Relaxed structures from a DFT study of Pt on Ge's site at the 30° Shockley partial in Ge (Fd-3m)

They can include metastable forms and reference structures, such as a clean host or a free molecule. Learned potentials proposed many of the starting structures, and made any amorphous part.

The defect in the dipole's cell (Ge575Pt, charge -2), relaxed in r2SCAN:
576
Lattice="21.4749 -19.7064 0.976 20.3655 19.7064 -0.8394 0 0 16.0607" pbc="T T T"
Ge 12.51 9.432 -0.347
Ge 28.774 10.245 -0.272
Ge 17.223 6.151 -0.167
Ge 26.501 6.954 -0.178
Ge 19.521 9.423 -0.155
Ge 26.473 9.405 -0.193
Ge 14.847 10.255 -0.227
Ge 14.861 12.728 -0.211
Ge 17.281 3.691 -0.094
Ge 24.254 3.681 -0.07
Ge 24.193 6.135 -0.131
Ge 19.546 6.963 -0.136
Ge 21.843 10.237 -0.147
Ge 21.846 12.696 -0.12
Ge 17.204 13.538 -0.136
Ge 24.163 13.513 -0.144
Ge 17.253 16.004 -0.06
Ge 24.201 15.971 -0.079
Ge 21.949 2.859 -0.049
Ge 19.603 16.814 -0.032
Ge 19.749 -0.416 0.087
Ge 15.2 0.406 0.073
Ge 22.049 0.403 0.068
Ge 12.936 -0.43 0.154
Ge 12.969 -2.902 0.287
Ge 26.892 -2.872 0.266
Ge 31.634 -3.639 0.406
Ge 10.746 -6.306 0.463
Ge 31.62 -6.114 0.508
Ge 10.74 -3.898 0.459
Ge 8.409 -7.03 0.587
Ge 6.139 -2.897 0.701
Ge 33.905 -2.642 0.676
Ge 6.204 -0.41 0.877
Ge 3.948 0.426 0.975
Ge 41.289 -0.421 1.116
Ge 39.004 0.412 1.162
Ge 4.233 2.885 1.202
Ge 6.602 3.686 1.28
Pt 34.284 -0.393 1.39
Ge 6.648 6.154 1.365
Ge 34.574 3.726 1.518
Ge 34.579 6.168 1.546
Ge 8.997 6.943 1.576
Ge 11.343 10.288 1.63
Ge 13.712 6.142 1.741
Ge 29.97 6.993 1.687
Ge 29.946 9.434 1.703
Ge 9.602 -0.654 1.795
Ge 11.436 2.812 1.751
Ge 32.304 2.836 1.779
Ge 13.756 3.676 1.829
Ge 27.676 6.14 1.817
Ge 16.039 6.97 1.822
Ge 16.022 9.436 1.794
Ge 18.353 10.249 1.847
Ge 25.315 10.224 1.822
Ge 25.311 12.674 1.843
Ge 18.462 2.864 1.938
Ge 25.431 2.859 1.938
Ge 20.775 3.681 1.945
Ge 27.729 3.684 1.881
Ge 20.715 6.138 1.882
Ge 23.029 6.954 1.876
Ge 23.001 9.409 1.857
Ge 18.361 12.712 1.871
Ge 20.692 13.524 1.895
Ge 25.563 0.401 2.031
Ge 20.741 15.984 1.967
Ge 23.069 16.806 1.952
Ge 16.289 -0.42 2.134
Ge 23.26 -0.419 2.065
Ge 30.126 -0.392 2.076
Ge 11.75 0.384 2.133
Ge 18.589 0.409 2.092
Ge 18.764 -16.817 2.193
Ge 21.084 -15.987 2.173
Ge 21.068 -3.691 2.208
Ge 16.421 -2.877 2.225
Ge 23.381 -2.875 2.212
Ge 21.138 -13.528 2.25
Ge 16.517 -12.699 2.31
Ge 23.463 -12.711 2.262
Ge 16.521 -10.248 2.334
Ge 23.478 -10.25 2.295
Ge 18.832 -9.424 2.293
Ge 25.805 -9.437 2.339
Ge 18.81 -6.969 2.279
Ge 25.794 -6.974 2.32
Ge 14.171 -6.169 2.348
Ge 21.123 -6.149 2.267
Ge 14.129 -3.714 2.292
Ge 28.088 -3.69 2.316
Ge 28.12 -6.154 2.395
Ge 9.581 -3.012 2.433
Ge 30.4 -2.831 2.355
Ge 30.491 -10.276 2.502
Ge 11.896 -9.468 2.462
Ge 11.881 -7.028 2.482
Ge 32.833 -6.93 2.546
Ge 32.344 0.451 2.532
Ge 7.254 -6.222 2.613
Ge 35.162 -6.063 2.725
Ge 7.276 -3.782 2.654
Ge 35.153 -3.552 2.706
Ge 7.58 0.374 2.8
Ge 37.545 -2.839 2.907
Ge 2.834 -0.428 2.977
Ge 0.552 0.417 3.034
Ge 37.781 -0.373 3.134
Ge 35.532 0.571 3.202
Ge 7.804 2.823 3.268
Ge 35.728 2.983 3.523
Ge 10.178 6.084 3.619
Ge 33.433 6.998 3.574
Ge 10.175 3.586 3.684
Ge 31.129 3.842 3.702
Ge 31.103 6.254 3.703
Ge 12.511 6.949 3.719
Ge 12.512 9.436 3.665
Ge 28.792 10.228 3.739
Ge 17.217 6.145 3.847
Ge 26.513 6.959 3.83
Ge 26.48 9.411 3.818
Ge 14.841 10.28 3.776
Ge 14.843 12.765 3.774
Ge 14.952 2.856 3.881
Ge 28.889 2.87 3.889
Ge 17.274 3.683 3.922
Ge 24.262 3.678 3.94
Ge 24.204 6.135 3.881
Ge 19.541 6.961 3.879
Ge 19.521 9.421 3.856
Ge 21.843 10.237 3.866
Ge 21.853 12.697 3.889
Ge 24.175 13.513 3.867
Ge 17.192 13.552 3.871
Ge 17.232 16.02 3.934
Ge 24.222 15.973 3.929
Ge 28.904 0.399 4.033
Ge 21.957 2.86 3.963
Ge 19.584 16.819 3.983
Ge 19.798 -0.414 4.089
Ge 26.637 -0.419 4.102
Ge 15.076 0.403 4.12
Ge 22.098 0.405 4.069
Ge 22.22 -16.817 4.171
Ge 24.559 -15.988 4.194
Ge 17.662 -15.94 4.235
Ge 17.594 -3.697 4.232
Ge 24.56 -3.697 4.245
Ge 19.896 -2.871 4.204
Ge 12.77 -0.456 4.231
Ge 17.686 -13.497 4.298
Ge 24.62 -13.526 4.274
Ge 19.995 -12.685 4.267
Ge 26.959 -12.714 4.338
Ge 19.999 -10.233 4.298
Ge 22.315 -9.421 4.299
Ge 15.343 -6.978 4.343
Ge 22.292 -6.965 4.285
Ge 17.648 -6.152 4.288
Ge 24.612 -6.155 4.311
Ge 12.971 -2.904 4.308
Ge 26.874 -2.869 4.281
Ge 13.066 -10.277 4.437
Ge 26.986 -10.243 4.362
Ge 15.365 -9.428 4.353
Ge 29.337 -6.941 4.43
Ge 31.688 -3.568 4.44
Ge 29.325 -9.426 4.481
Ge 10.699 -6.178 4.486
Ge 31.672 -6.068 4.518
Ge 10.683 -3.714 4.49
Ge 8.406 -7.03 4.602
Ge 6.184 -2.929 4.706
Ge 34.079 -2.78 4.797
Ge 6.404 -0.461 4.822
Ge 4.104 0.406 4.936
Ge 32.283 0.65 5.049
Ge 34.465 -0.352 5.243
Ge 41.203 -0.415 5.151
Ge 38.907 0.425 5.203
Ge 4.257 2.876 5.203
Ge 6.618 3.679 5.274
Ge 6.659 6.151 5.369
Ge 34.581 3.822 5.531
Ge 34.583 6.243 5.581
Ge 9.004 6.944 5.585
Ge 11.345 10.286 5.644
Ge 32.292 3.007 5.656
Ge 29.963 7 5.747
Ge 29.945 9.439 5.744
Ge 11.408 2.793 5.781
Ge 13.741 3.657 5.849
Ge 13.702 6.13 5.759
Ge 27.667 6.148 5.838
Ge 16.031 6.966 5.832
Ge 16.018 9.437 5.795
Ge 25.315 10.219 5.836
Ge 18.466 2.864 5.948
Ge 27.716 3.694 5.884
Ge 20.717 6.139 5.892
Ge 23.032 6.952 5.885
Ge 23.001 9.407 5.869
Ge 18.352 10.246 5.855
Ge 18.363 12.712 5.871
Ge 25.306 12.669 5.863
Ge 20.696 13.523 5.901
Ge 30.245 -0.365 5.987
Ge 25.421 2.863 5.962
Ge 20.778 3.682 5.957
Ge 20.749 15.984 5.966
Ge 23.08 16.808 5.954
Ge 16.327 -0.421 6.098
Ge 23.221 -0.419 6.119
Ge 18.616 0.409 6.074
Ge 25.509 0.407 6.1
Ge 18.756 -16.812 6.222
Ge 21.081 -15.984 6.198
Ge 21.064 -3.69 6.227
Ge 16.424 -2.878 6.23
Ge 23.375 -2.873 6.231
Ge 21.134 -13.524 6.267
Ge 16.532 -12.677 6.324
Ge 23.46 -12.702 6.282
Ge 23.481 -10.241 6.311
Ge 18.837 -9.415 6.312
Ge 18.809 -6.962 6.301
Ge 25.805 -6.96 6.334
Ge 21.121 -6.146 6.286
Ge 14.134 -3.717 6.312
Ge 28.103 -3.662 6.324
Ge 11.58 0.356 6.256
Ge 16.526 -10.231 6.353
Ge 11.897 -9.471 6.45
Ge 25.811 -9.426 6.358
Ge 11.885 -7.033 6.445
Ge 14.176 -6.171 6.355
Ge 28.136 -6.133 6.407
Ge 30.436 -2.805 6.385
Ge 30.495 -10.275 6.517
Ge 32.834 -6.931 6.57
Ge 7.248 -6.23 6.633
Ge 9.55 -3.004 6.582
Ge 7.255 -3.792 6.701
Ge 35.176 -6.124 6.773
Ge 35.204 -3.647 6.834
Ge 37.575 -2.865 6.948
Ge 2.895 -0.423 6.923
Ge 7.402 0.411 6.92
Ge 0.605 0.416 6.989
Ge 37.742 -0.395 7.222
Ge 9.536 -0.651 7.255
Ge 7.769 2.846 7.301
Ge 35.439 0.458 7.365
Ge 35.66 2.921 7.502
Ge 10.169 6.088 7.638
Ge 33.427 7.029 7.61
Ge 10.157 3.593 7.704
Ge 31.163 3.713 7.734
Ge 31.136 6.17 7.726
Ge 12.507 6.946 7.734
Ge 12.512 9.431 7.679
Ge 26.5 6.957 7.85
Ge 26.473 9.407 7.836
Ge 28.775 10.244 7.757
Ge 14.851 10.25 7.795
Ge 14.87 12.723 7.806
Ge 14.968 2.855 7.893
Ge 28.876 2.892 7.897
Ge 17.282 3.691 7.932
Ge 24.192 6.138 7.899
Ge 17.224 6.151 7.856
Ge 19.547 6.963 7.89
Ge 19.522 9.423 7.868
Ge 21.844 10.236 7.879
Ge 21.846 12.695 7.903
Ge 17.213 13.528 7.886
Ge 24.165 13.511 7.882
Ge 24.202 15.969 7.946
Ge 29.06 0.442 7.995
Ge 21.946 2.861 7.982
Ge 24.251 3.683 7.959
Ge 17.27 15.99 7.959
Ge 19.616 16.811 7.995
Ge 19.744 -0.415 8.121
Ge 26.756 -0.409 8.084
Ge 15.203 0.405 8.103
Ge 22.042 0.405 8.102
Ge 22.238 -16.818 8.179
Ge 24.576 -15.991 8.198
Ge 17.583 -3.692 8.25
Ge 19.884 -2.87 8.221
Ge 12.938 -0.431 8.184
Ge 17.617 -15.978 8.254
Ge 17.661 -13.521 8.318
Ge 24.628 -13.529 8.281
Ge 19.98 -12.703 8.285
Ge 26.968 -12.722 8.348
Ge 19.993 -10.244 8.313
Ge 22.313 -9.425 8.315
Ge 22.297 -6.965 8.299
Ge 17.636 -6.147 8.306
Ge 24.619 -6.149 8.325
Ge 24.567 -3.688 8.257
Ge 12.97 -2.903 8.317
Ge 26.89 -2.865 8.294
Ge 26.989 -10.249 8.375
Ge 15.359 -9.426 8.373
Ge 15.331 -6.977 8.363
Ge 29.329 -6.944 8.447
Ge 13.045 -10.237 8.466
Ge 29.325 -9.429 8.496
Ge 10.748 -6.308 8.494
Ge 31.664 -6.082 8.544
Ge 10.741 -3.901 8.49
Ge 31.665 -3.585 8.48
Ge 8.41 -7.03 8.617
Ge 6.141 -2.9 8.728
Ge 34.042 -2.821 8.866
Ge 6.211 -0.413 8.896
Ge 3.958 0.426 8.99
Ge 41.301 -0.423 9.13
Ge 39.018 0.418 9.183
Ge 4.238 2.885 9.23
Ge 6.606 3.686 9.309
Ge 34.277 -0.381 9.389
Ge 6.65 6.154 9.395
Ge 34.572 3.764 9.558
Ge 34.583 6.202 9.589
Ge 8.998 6.942 9.605
Ge 29.959 7.011 9.73
Ge 29.942 9.448 9.742
Ge 11.347 10.275 9.66
Ge 9.602 -0.656 9.822
Ge 11.437 2.81 9.78
Ge 32.267 2.991 9.785
Ge 13.713 6.139 9.769
Ge 16.042 6.962 9.847
Ge 16.027 9.426 9.817
Ge 13.757 3.673 9.858
Ge 27.719 3.697 9.912
Ge 20.713 6.141 9.912
Ge 27.668 6.151 9.851
Ge 23.029 6.956 9.906
Ge 23 9.411 9.887
Ge 18.357 10.241 9.872
Ge 25.314 10.224 9.853
Ge 18.369 12.702 9.898
Ge 25.31 12.675 9.873
Ge 20.698 13.518 9.922
Ge 18.461 2.867 9.968
Ge 25.423 2.865 9.97
Ge 20.775 3.684 9.977
Ge 20.749 15.977 9.996
Ge 23.075 16.803 9.979
Ge 23.251 -0.416 10.101
Ge 30.103 -0.39 10.081
Ge 18.586 0.411 10.126
Ge 25.55 0.408 10.07
Ge 18.767 -16.817 10.228
Ge 21.089 -15.988 10.203
Ge 21.063 -3.69 10.237
Ge 23.373 -2.872 10.24
Ge 16.288 -0.418 10.166
Ge 11.75 0.383 10.162
Ge 21.138 -13.529 10.279
Ge 16.525 -12.69 10.345
Ge 23.464 -12.71 10.293
Ge 23.48 -10.248 10.325
Ge 18.833 -9.421 10.324
Ge 18.809 -6.967 10.31
Ge 25.798 -6.968 10.349
Ge 21.121 -6.147 10.297
Ge 14.128 -3.712 10.324
Ge 28.085 -3.678 10.345
Ge 16.42 -2.875 10.257
Ge 16.522 -10.24 10.368
Ge 25.809 -9.432 10.371
Ge 14.17 -6.166 10.381
Ge 28.126 -6.144 10.428
Ge 30.408 -2.822 10.423
Ge 32.263 0.632 10.426
Ge 30.493 -10.277 10.534
Ge 11.894 -9.459 10.506
Ge 11.879 -7.022 10.52
Ge 9.581 -3.013 10.463
Ge 32.84 -6.944 10.588
Ge 7.254 -6.223 10.644
Ge 7.276 -3.783 10.684
Ge 35.191 -6.155 10.785
Ge 7.578 0.372 10.828
Ge 35.23 -3.687 10.857
Ge 37.606 -2.894 10.958
Ge 2.856 -0.43 10.991
Ge 0.582 0.413 11.045
Ge 37.906 -0.434 11.182
Ge 35.643 0.381 11.324
Ge 7.803 2.82 11.298
Ge 35.702 2.868 11.507
Ge 10.177 6.079 11.649
Ge 33.438 6.994 11.626
Ge 10.174 3.582 11.713
Ge 31.098 6.277 11.745
Ge 12.511 6.939 11.748
Ge 12.513 9.423 11.698
Ge 31.116 3.868 11.765
Ge 14.851 10.24 11.812
Ge 28.789 10.231 11.78
Ge 14.867 12.708 11.832
Ge 14.951 2.857 11.913
Ge 28.88 2.884 11.919
Ge 17.217 6.146 11.879
Ge 24.202 6.138 11.914
Ge 19.541 6.961 11.91
Ge 26.509 6.963 11.867
Ge 19.52 9.422 11.889
Ge 26.477 9.415 11.853
Ge 21.843 10.237 11.897
Ge 21.853 12.697 11.922
Ge 17.208 13.518 11.908
Ge 24.175 13.513 11.899
Ge 21.956 2.863 11.996
Ge 17.273 3.684 11.953
Ge 24.261 3.681 11.976
Ge 17.257 15.977 11.998
Ge 24.222 15.973 11.961
Ge 19.6 16.806 12.016
Ge 19.796 -0.412 12.123
Ge 26.653 -0.415 12.125
Ge 22.095 0.407 12.105
Ge 28.925 0.414 12.067
Ge 22.225 -16.819 12.2
Ge 24.563 -15.989 12.222
Ge 19.895 -2.869 12.235
Ge 15.074 0.404 12.153
Ge 17.636 -15.988 12.265
Ge 17.669 -13.531 12.331
Ge 24.621 -13.528 12.303
Ge 19.983 -12.707 12.298
Ge 19.99 -10.248 12.328
Ge 22.309 -9.43 12.329
Ge 22.288 -6.971 12.313
Ge 17.648 -6.151 12.32
Ge 24.609 -6.157 12.34
Ge 17.593 -3.696 12.263
Ge 24.551 -3.697 12.269
Ge 12.969 -2.903 12.34
Ge 26.862 -2.868 12.308
Ge 12.767 -0.455 12.263
Ge 26.959 -12.716 12.368
Ge 26.985 -10.246 12.392
Ge 15.365 -9.427 12.387
Ge 15.343 -6.976 12.375
Ge 13.069 -10.278 12.477
Ge 29.324 -9.431 12.512
Ge 29.333 -6.948 12.462
Ge 10.696 -6.172 12.521
Ge 10.681 -3.71 12.524
Ge 31.688 -3.594 12.492
Ge 8.404 -7.026 12.638
Ge 31.671 -6.089 12.557
Ge 6.184 -2.928 12.737
Ge 34.083 -2.848 12.865
Ge 6.403 -0.461 12.853
Ge 4.102 0.404 12.968
Ge 32.362 0.603 13.002
Ge 41.272 -0.429 13.167
Ge 39.006 0.413 13.225
Ge 4.256 2.874 13.234
Ge 34.523 -0.435 13.349
Ge 6.616 3.675 13.303
Ge 6.657 6.145 13.399
Ge 34.611 3.726 13.565
Ge 34.598 6.174 13.606
Ge 9.001 6.937 13.614
Ge 32.305 2.961 13.673
Ge 11.341 10.273 13.673
Ge 11.406 2.793 13.812
Ge 13.701 6.129 13.792
Ge 29.967 6.994 13.799
Ge 16.021 9.427 13.84
Ge 29.946 9.435 13.782
Ge 13.739 3.656 13.881
Ge 27.722 3.694 13.927
Ge 20.716 6.14 13.925
Ge 27.668 6.148 13.872
Ge 16.032 6.959 13.869
Ge 23.03 6.954 13.918
Ge 22.999 9.409 13.903
Ge 18.353 10.241 13.893
Ge 25.312 10.221 13.87
Ge 18.367 12.704 13.92
Ge 25.304 12.671 13.896
Ge 20.698 13.521 13.938
Ge 30.289 -0.379 13.991
Ge 18.465 2.866 13.981
Ge 25.426 2.862 13.995
Ge 20.777 3.683 13.989
Ge 20.752 15.981 14.008
Ge 23.081 16.808 13.989
Ge 16.325 -0.42 14.13
Ge 23.235 -0.419 14.147
Ge 18.614 0.411 14.106
Ge 25.53 0.405 14.133
Ge 21.081 -15.987 14.224
Ge 18.761 -16.822 14.254
Ge 21.133 -13.529 14.298
Ge 23.458 -12.706 14.311
Ge 23.477 -10.245 14.34
Ge 18.834 -9.424 14.342
Ge 18.809 -6.969 14.33
Ge 21.121 -6.149 14.316
Ge 14.133 -3.716 14.343
Ge 21.065 -3.692 14.256
Ge 28.083 -3.67 14.341
Ge 16.424 -2.877 14.262
Ge 23.375 -2.875 14.261
Ge 11.575 0.357 14.287
Ge 16.53 -12.696 14.357
Ge 16.524 -10.245 14.382
Ge 25.806 -9.432 14.387
Ge 25.799 -6.966 14.362
Ge 14.175 -6.17 14.387
Ge 28.128 -6.142 14.437
Ge 30.407 -2.827 14.413
Ge 30.49 -10.284 14.549
Ge 11.896 -9.47 14.484
Ge 11.884 -7.032 14.477
Ge 32.828 -6.951 14.611
Ge 9.547 -3 14.614
Ge 7.245 -6.226 14.668
Ge 7.252 -3.789 14.735
Ge 35.178 -6.16 14.801
Ge 35.181 -3.704 14.906
Ge 37.564 -2.886 14.976
Ge 2.898 -0.423 14.963
Ge 0.609 0.412 15.036
Ge 7.394 0.411 14.956
Ge 37.833 -0.418 15.192
Ge 9.531 -0.648 15.29
Ge 7.765 2.846 15.333
Ge 35.542 0.282 15.527
Ge 35.673 2.795 15.547
Ge 33.437 6.999 15.627
Ge 10.154 3.593 15.735
Ge 10.167 6.088 15.67
Ge 31.204 3.644 15.795
Ge 31.156 6.119 15.756
Ge 12.505 6.947 15.767
Ge 14.967 2.855 15.925
Ge 28.895 2.878 15.929
Ge 29.109 0.431 16.03
Ge 26.791 -0.416 16.109
Ge 22.232 -16.822 16.21
Ge 24.569 -15.998 16.227
Ge 17.597 -16 16.282
Ge 17.66 -13.542 16.349
Ge 24.621 -13.538 16.311
Ge 19.976 -12.711 16.316
Ge 19.992 -10.251 16.344
Ge 22.311 -9.428 16.346
Ge 22.296 -6.968 16.329
Ge 17.637 -6.151 16.335
Ge 17.585 -3.695 16.279
Ge 24.569 -3.69 16.287
Ge 19.887 -2.872 16.252
Ge 26.958 -12.736 16.377
Ge 26.975 -10.268 16.404
Ge 15.358 -9.434 16.4
Ge 15.331 -6.982 16.391
Ge 24.619 -6.152 16.355
Ge 13.05 -10.259 16.485
Ge 29.305 -9.454 16.525
Ge 29.306 -6.98 16.475
